compound	case	theory	remark	result
pair of neutral Rh and Cs atoms in vacuum	lowest electronic state found, relative to the separate atoms	scalar-relativistic LDA	not checked against measurements	energy relative to the separated atoms at R = 0.35 Å 9097.7 eV; energy relative to the separated atoms at R = 0.4 Å 6299.4 eV; energy relative to the separated atoms at R = 0.45 Å 4554.4 eV; energy relative to the separated atoms at R = 0.5 Å 3375.1 eV; energy relative to the separated atoms at R = 0.6 Å 1908.3 eV; energy relative to the separated atoms at R = 0.7 Å 1101.7 eV
pair of neutral Mg and Ca atoms in vacuum	lowest electronic state found, relative to the separate atoms	scalar-relativistic ωB97M-V	not checked against measurements	energy relative to the separated atoms at R = 0.4 Å 1121.3 eV; energy relative to the separated atoms at R = 0.45 Å 812.4 eV; energy relative to the separated atoms at R = 0.5 Å 597.5 eV; energy relative to the separated atoms at R = 0.6 Å 345.2 eV; energy relative to the separated atoms at R = 0.7 Å 217.3 eV; energy relative to the separated atoms at R = 0.8 Å 147.2 eV
pair of neutral Rb and Pd atoms in vacuum	lowest electronic state found, relative to the separate atoms	scalar-relativistic LDA	not checked against measurements	energy relative to the separated atoms at R = 0.7 Å 833.6 eV; energy relative to the separated atoms at R = 0.8 Å 509.7 eV; energy relative to the separated atoms at R = 0.9 Å 308.9 eV; energy relative to the separated atoms at R = 1 Å 188.1 eV; energy relative to the separated atoms at R = 1.1 Å 116.2 eV; energy relative to the separated atoms at R = 1.2 Å 72.60 eV
pair of neutral Na and Ag atoms in vacuum	lowest electronic state found, relative to the separate atoms	scalar-relativistic r2SCAN	not checked against measurements	energy relative to the separated atoms at R = 1.1 Å 57.77 eV; energy relative to the separated atoms at R = 1.2 Å 36.67 eV; energy relative to the separated atoms at R = 1.3 Å 23.21 eV; energy relative to the separated atoms at R = 1.4 Å 14.65 eV; energy relative to the separated atoms at R = 1.5 Å 9.173 eV; energy relative to the separated atoms at R = 1.6 Å 5.613 eV
an isolated pair of neutral Sr and Ir atoms	lowest electronic state found, relative to the separate atoms	scalar-relativistic LDA	not checked against measurements; lacks spin-orbit coupling, which matters here	energy relative to the separated atoms at R = 1.1 Å 138.1 eV; energy relative to the separated atoms at R = 1.2 Å 84.34 eV; energy relative to the separated atoms at R = 1.3 Å 50.75 eV; energy relative to the separated atoms at R = 1.4 Å 29.52 eV; energy relative to the separated atoms at R = 1.5 Å 16.08 eV; energy relative to the separated atoms at R = 1.6 Å 7.673 eV
pair of neutral Ti and Sr atoms in vacuum	lowest electronic state found, relative to the separate atoms	scalar-relativistic PBE0	not checked against measurements	energy relative to the separated atoms at R = 0.25 Å 8854.7 eV; energy relative to the separated atoms at R = 0.3 Å 5830.7 eV; energy relative to the separated atoms at R = 0.35 Å 4036.7 eV; energy relative to the separated atoms at R = 0.4 Å 2766.9 eV; energy relative to the separated atoms at R = 0.45 Å 1961.2 eV; energy relative to the separated atoms at R = 0.5 Å 1438.9 eV
pair of neutral Sr and Ba atoms in vacuum	lowest electronic state found, relative to the separate atoms	scalar-relativistic PBE0	not checked against measurements	energy relative to the separated atoms at R = 2.4 Å 3.035 eV; energy relative to the separated atoms at R = 2.6 Å 1.823 eV; energy relative to the separated atoms at R = 2.8 Å 1.154 eV; energy relative to the separated atoms at R = 3 Å 0.767 eV; energy relative to the separated atoms at R = 3.25 Å 0.534 eV; energy relative to the separated atoms at R = 3.5 Å 0.324 eV
an isolated pair of neutral K and Sn atoms	lowest electronic state found, relative to the separate atoms	scalar-relativistic Hartree-Fock	not checked against measurements	energy relative to the separated atoms at R = 1.2 Å 79.34 eV; energy relative to the separated atoms at R = 1.3 Å 55.89 eV; energy relative to the separated atoms at R = 1.4 Å 39.47 eV; energy relative to the separated atoms at R = 1.5 Å 28.04 eV; energy relative to the separated atoms at R = 1.6 Å 20.13 eV; energy relative to the separated atoms at R = 1.8 Å 10.79 eV
pair of neutral Ne and Si atoms in vacuum	lowest electronic state found, relative to the separate atoms	scalar-relativistic PBE0	not checked against measurements	energy relative to the separated atoms at R = 2.4 Å 0.117 eV; energy relative to the separated atoms at R = 2.6 Å 0.044 eV; energy relative to the separated atoms at R = 2.8 Å 0.011 eV
pair of neutral Kr and Pt atoms in vacuum	lowest electronic state found, relative to the separate atoms	scalar-relativistic LDA	not checked against measurements	energy relative to the separated atoms at R = 0.35 Å 9545.8 eV; energy relative to the separated atoms at R = 0.4 Å 6572.7 eV; energy relative to the separated atoms at R = 0.45 Å 4630.4 eV; energy relative to the separated atoms at R = 0.5 Å 3289.2 eV; energy relative to the separated atoms at R = 0.6 Å 1740.6 eV; energy relative to the separated atoms at R = 0.7 Å 998.3 eV
pair of neutral Mn and Os atoms in vacuum	lowest electronic state found, relative to the separate atoms	scalar-relativistic r2SCAN	not checked against measurements	energy relative to the separated atoms at R = 0.7 Å 697.7 eV; energy relative to the separated atoms at R = 0.8 Å 389.3 eV; energy relative to the separated atoms at R = 0.9 Å 223.5 eV
pair of neutral Pd and Hf atoms in vacuum	lowest electronic state found, relative to the separate atoms	scalar-relativistic ωB97M-V	not checked against measurements	energy relative to the separated atoms at R = 0.35 Å 10949.6 eV; energy relative to the separated atoms at R = 0.4 Å 7480.3 eV; energy relative to the separated atoms at R = 0.45 Å 5189.1 eV; energy relative to the separated atoms at R = 0.5 Å 3643.5 eV; energy relative to the separated atoms at R = 0.6 Å 1938.3 eV; energy relative to the separated atoms at R = 0.7 Å 1100.6 eV
an isolated pair of neutral K and Ga atoms	lowest electronic state found, relative to the separate atoms	scalar-relativistic Hartree-Fock	not checked against measurements	energy relative to the separated atoms at R = 0.5 Å 1128.7 eV; energy relative to the separated atoms at R = 0.6 Å 603.3 eV; energy relative to the separated atoms at R = 0.7 Å 350.8 eV; energy relative to the separated atoms at R = 0.8 Å 220.6 eV; energy relative to the separated atoms at R = 0.9 Å 146.2 eV; energy relative to the separated atoms at R = 1 Å 99.43 eV
pair of neutral Se and Mo atoms in vacuum	lowest electronic state found, relative to the separate atoms	scalar-relativistic PBE0	not checked against measurements	energy relative to the separated atoms at R = 0.7 Å 670.5 eV; energy relative to the separated atoms at R = 0.8 Å 413.3 eV; energy relative to the separated atoms at R = 0.9 Å 264.0 eV; energy relative to the separated atoms at R = 1 Å 170.4 eV; energy relative to the separated atoms at R = 1.1 Å 110.3 eV; energy relative to the separated atoms at R = 1.2 Å 71.51 eV
pair of neutral V and Se atoms in vacuum	lowest electronic state found, relative to the separate atoms	scalar-relativistic MP2	not checked against measurements	energy relative to the separated atoms at R = 0.9 Å 173.7 eV; energy relative to the separated atoms at R = 1 Å 109.0 eV; energy relative to the separated atoms at R = 1.1 Å 68.94 eV; energy relative to the separated atoms at R = 1.3 Å 27.14 eV; energy relative to the separated atoms at R = 1.4 Å 15.70 eV; energy relative to the separated atoms at R = 1.5 Å 8.626 eV
pair of neutral Se and Bi atoms in vacuum	lowest electronic state found, relative to the separate atoms	scalar-relativistic CCSD(T)	not checked against measurements; lacks spin-orbit coupling, which matters here	energy relative to the separated atoms at R = 1.1 Å 160.2 eV; energy relative to the separated atoms at R = 1.2 Å 104.5 eV; energy relative to the separated atoms at R = 1.3 Å 68.82 eV; energy relative to the separated atoms at R = 1.4 Å 45.30 eV; energy relative to the separated atoms at R = 1.5 Å 29.39 eV; energy relative to the separated atoms at R = 1.6 Å 18.50 eV
pair of neutral Cr and As atoms in vacuum	lowest electronic state found, relative to the separate atoms	scalar-relativistic MP2	not checked against measurements; less sure, as one determinant describes the pair poorly	energy relative to the separated atoms at R = 1.4 Å 16.58 eV
an isolated pair of neutral F and Mg atoms	lowest electronic state found, relative to the separate atoms	scalar-relativistic MP2	not checked against measurements	energy relative to the separated atoms at R = 0.9 Å 46.52 eV; energy relative to the separated atoms at R = 1 Å 26.03 eV; energy relative to the separated atoms at R = 1.1 Å 12.90 eV; energy relative to the separated atoms at R = 1.2 Å 4.964 eV; energy relative to the separated atoms at R = 1.3 Å 0.270 eV; energy relative to the separated atoms at R = 1.4 Å -2.432 eV
isolated neutral Fe–Fe atom pair	lowest electronic state found, relative to the separate atoms	scalar-relativistic CCSD(T)	not checked against measurements	energy relative to the separated atoms at R = 0.25 Å 7371.2 eV; energy relative to the separated atoms at R = 0.3 Å 4739.0 eV; energy relative to the separated atoms at R = 0.35 Å 3217.8 eV; energy relative to the separated atoms at R = 0.4 Å 2283.8 eV; energy relative to the separated atoms at R = 0.45 Å 1596.7 eV; energy relative to the separated atoms at R = 0.5 Å 1108.6 eV
an isolated pair of neutral He and Sn atoms	lowest electronic state found, relative to the separate atoms	scalar-relativistic PBE0	not checked against measurements	energy relative to the separated atoms at R = 0.35 Å 604.0 eV; energy relative to the separated atoms at R = 0.4 Å 427.3 eV; energy relative to the separated atoms at R = 0.45 Å 310.9 eV; energy relative to the separated atoms at R = 0.5 Å 232.3 eV; energy relative to the separated atoms at R = 0.6 Å 138.7 eV; energy relative to the separated atoms at R = 0.7 Å 87.26 eV
an isolated pair of neutral Ta and Au atoms	lowest electronic state found, relative to the separate atoms	scalar-relativistic PBE0	not checked against measurements; lacks spin-orbit coupling, which matters here	energy relative to the separated atoms at R = 1.1 Å 187.9 eV; energy relative to the separated atoms at R = 1.2 Å 117.6 eV; energy relative to the separated atoms at R = 1.3 Å 73.81 eV; energy relative to the separated atoms at R = 1.4 Å 46.34 eV; energy relative to the separated atoms at R = 1.5 Å 28.91 eV; energy relative to the separated atoms at R = 1.6 Å 17.72 eV
an isolated pair of neutral Co and Te atoms	lowest electronic state found, relative to the separate atoms	scalar-relativistic r2SCAN	not checked against measurements	energy relative to the separated atoms at R = 0.3 Å 8720.0 eV; energy relative to the separated atoms at R = 0.35 Å 5881.3 eV; energy relative to the separated atoms at R = 0.4 Å 4113.0 eV; energy relative to the separated atoms at R = 0.45 Å 2957.7 eV; energy relative to the separated atoms at R = 0.5 Å 2117.2 eV; energy relative to the separated atoms at R = 0.6 Å 1130.4 eV
pair of neutral S and Ir atoms in vacuum	lowest electronic state found, relative to the separate atoms	scalar-relativistic Hartree-Fock	not checked against measurements	energy relative to the separated atoms at R = 0.7 Å 561.0 eV; energy relative to the separated atoms at R = 0.8 Å 342.3 eV; energy relative to the separated atoms at R = 0.9 Å 209.5 eV
an isolated pair of neutral Cr and Fe atoms	lowest electronic state found, relative to the separate atoms	scalar-relativistic Hartree-Fock	not checked against measurements	energy relative to the separated atoms at R = 1.1 Å 40.52 eV; energy relative to the separated atoms at R = 1.2 Å 27.44 eV; energy relative to the separated atoms at R = 1.3 Å 19.85 eV; energy relative to the separated atoms at R = 1.4 Å 14.41 eV; energy relative to the separated atoms at R = 1.5 Å 10.54 eV; energy relative to the separated atoms at R = 1.6 Å 7.814 eV